DFT results

Pt₈V (I4/mmm), platinum 4f core state, reference: platinum, in space group 225 / r2SCAN / binding energy with respect to EF: 71.43 eV / XPS chemical shift: 0.36 eV / initial-state contribution to the binding energy shift: 0.18 eV / screening contribution to ΔEB: 0.17 eV
CoGeTeO6 (P-31c), at 600 K / r²SCAN+U / κL along a in a single 100 nm grain: 5.1 W/mK / single-grain lattice thermal conductivity κl (b axis, 100 nm grain): 5.1 W/mK / c-axis κph within one 100 nm crystallite: 3.3 W/mK